DFT results

compound; theory; remark; result
R3m GeTe(11-20)/F-43m BN(100) interface; r2SCAN+rVV10; -; d_min (film–substrate) 1.96 Å
I4_1md NbP(001)/R-3c AlF3(10-14) interface; r2SCAN+rVV10; -; d_min (film–substrate) 3.00 Å
P63/mmc MoS2(0001) on Cmc21 Si2N2O(100); r2SCAN+rVV10; -; "d_min (film–substrate) 3.00 Å; interface dipole 0.04 eV"
P63/mmc WS2(0001) on P3121 GaPO4(0001); r2SCAN+rVV10; -; "d_min (film–substrate) 2.74 Å; interface dipole -0.72 eV"
C2/c ZnSiO3(100) on Fd-3m C(111); r2SCAN+rVV10; -; d_min (film–substrate) 2.28 Å
Pbcn Mo2C(010)/F-43m InP(110) interface; r2SCAN+rVV10; -; "d_min (film–substrate) 1.84 Å; interface dipole -0.18 eV"
Fm-3m Ni(100)/I4_1md NbP(001) interface; r2SCAN+rVV10; the work of separation and contact potential missed their lab checks; "d_min (film–substrate) 2.22 Å; contact potential 0.59 eV"
Pbcn Mo2C(010)/Ima2 Ca2Ga2O5(010) interface; r2SCAN+rVV10; -; "d_min (film–substrate) 1.99 Å; interface dipole -0.12 eV"
P-62m Pd2Si(10-10)/P-1 HfZrO4(101) [baddeleyite (-101)] interface; r2SCAN+rVV10; -; "d_min (film–substrate) 1.68 Å; interface dipole 0.80 eV"
P-4m2 Ga2AsP(001) [zincblende (100)]/Cmc2_1 Bi2GeO5(100) interface; r2SCAN+rVV10; -; d_min (film–substrate) 1.59 Å
F-43m BN(100)/P-4m2 AlGaAs2(001) [zincblende (100)] interface; r2SCAN+rVV10; -; d_min (film–substrate) 1.81 Å
Fd-3m Si(110)/P3_221 SiO2(10-10) interface; r2SCAN+rVV10; -; d_min (film–substrate) 1.66 Å